When a sheet of V2PAsS6 in Cm (2 layers) is calculated with PBE+D3(BJ), the cleavage energy is 0.41 J/m2.
When an isolated sheet of trigonal PtS2 in P-3m1 (3L) is calculated with PBE+D3(BJ), the cleavage energy is 0.62 J/m2.
We ran r2SCAN+D3(BJ) on an isolated sheet of monoclinic PtSnS4 in C2/m (1-layer-thick film) and found that its cleavage energy is 0.32 J/m2.
When an isolated sheet of 1T-HfSe2 (3L) is calculated with PBE+D3(BJ), the cleavage energy is 0.45 J/m2.
We ran rev-vdW-DF2 on a sheet of CdCl2-type CoCl2 in R-3m (2 layers) and found that its cleavage energy is 0.24 J/m2.
When a sheet of Be2PI in R3m (3 layers) is calculated with PBE+D3(BJ), the cleavage energy is 0.52 J/m2.
When a sheet of 1T-SnSe2 in P-3m1 (2 layers) is calculated with MACE-MPA-0+D3(BJ) (machine-learned potential), the cleavage energy is 0.39 J/m2.
We ran PBE+D3(BJ) on a sheet of ZrPCl in P3m1 (1 layer) and found that its cleavage energy is 0.35 J/m2.
When an isolated sheet of rhombohedral AgP2BiSe6 in R-3 (3L) is calculated with PET-OMat-S+D3(BJ) (machine-learned potential), the cleavage energy is 0.35 J/m2.
We ran LDA on an isolated sheet of α-GeSe (3L) and found that its cleavage energy is 0.42 J/m2.
When an isolated sheet of trigonal ordered GaSe0.5S0.5 in P3m1 (1-layer-thick film) is calculated with PBE+D3(BJ), the cleavage energy is 0.29 J/m2.
When an isolated sheet of monoclinic ordered In0.25Ga0.75Se in P21/m (1-layer-thick film) is calculated with PET-OMAD-S+D3(BJ) (machine-learned potential), the cleavage energy is 0.48 J/m2.
When an isolated sheet of orthorhombic WCu2S2Se2 in Fmm2 (1-layer-thick film) is calculated with PET-MAD-S 1.6+D3(BJ) (machine-learned potential), the cleavage energy is 0.38 J/m2.
When an isolated sheet of trigonal Ga2NiS4 in P-3m1 (1-layer-thick film) is calculated with rev-vdW-DF2, the cleavage energy is 0.27 J/m2.
We ran LDA on a sheet of C in R-3m (2 layers) and found that its cleavage energy is 0.20 J/m2.
We ran SevenNet-l3i5+D3(BJ) (machine-learned potential) on an isolated sheet of monoclinic Bi2SeS2 in Pm (2L) and found that its cleavage energy is 0.35 J/m2.